formula	system	theory	remark	transition-state energy (relative to the free gas and the empty glass) [eV]	activation barrier (from the molecule's lowest state beside the bond) [eV]
SiO2 (amorphous)	reaction Si-O + HCl → Si-Cl + H-O of one molecule with one Si-O bond, one bond selected for low E_product, r = 1.63 Å, θ(Si–O–Si) = 143°, nearest neighbors of attacked Si: 4 O, of leaving O: 2 Si	PBE0-D3(BJ) on r2SCAN+rVV10 geometries	barely checked against measurements; a learned potential made the glass; probably about 0.2 eV too low, to judge by coupled cluster on molecules	0.99	1.44